Calculated properties

formula  system  functional  remark  magnitude of the electrostatic potential step across a lone H-MoSeTe layer on this lattice [V]  change in the potential step ΔV = V(vacuum above) − V(vacuum below) [mV]  switchable 2D sheet polarization (half the size of the change in dipole per area normal to the plane) [pC/m]  interlayer binding energy (in AbA BcB stacking) [meV/Å²]  ΔE_slide out of the AbA BcB stacking configuration [meV per unit cell]  sliding barrier per area (out of AbA BcB stacking) [meV/Å²]
bilayer of H-MoSeTe (Se-Mo-Te from the bottom) sliding from AbA BcB to AbA CaC stacking  atomic planes listed from the bottom, A/B/C for anions and a/b/c for cations  r2SCAN+rVV10  not checked against measurements  0.788  102.1  0.452  21.97  20.39  2.015